First-principles data

[r2SCAN+rVV10] HgAuI3 [Cc], no spin: energy of formation = -0.16 eV/atom
[DFT (r2SCAN)] SrFeSi [P4/nmm]: volume = 21.9 Å³/atom
[r2SCAN+U, with Eu²⁺ and U = 5 eV] hexagonal As1 Au1 Eu1 [P6_3/mmc, #194]: position of the lowest empty 4f level by r2SCAN+U = 8.7 eV, position of the highest filled 4f level by r2SCAN+U = -1.7 eV
[DFT (r2SCAN)] tetragonal As2 Pd2 Sr1 [I4/mmm, #139]: net moment = 0.00 μB/atom
[PBE+U] BaMn3O4 [Pmn21]: density = 4.69 g/cm³
[HSE06+D3] monoclinic K1 Li1 O2 Pb1 [Cm, #8]: theoretical least direct gap = 3.76 eV, density = 5.78 g/cm³
[DFT (r2SCAN)] hexagonal Al2 N4 Zn1 Zr1 [P6_3mc, #186]: volume = 11.4 Å³/atom
[r2SCAN+U] triclinic Li3 O10 V7 [P1, #1]: density = 4.85 g/cm³